When GaN(10-10) passivated by one OH on each outermost Ga and one H on each outermost N, with 8.1 HF per nm² adsorbed (0.99 nm² cell) is calculated with r²SCAN+rVV10 (remark: a rebuilt layer, which a real surface needn't reach), the average Bader atomic charge before the modification, for lifted surface O bonded to 1 of the added H is -1.26 e and the mean Bader charge of lifted surface O bonded to 1 H from the added atoms, after modification is -1.25 e.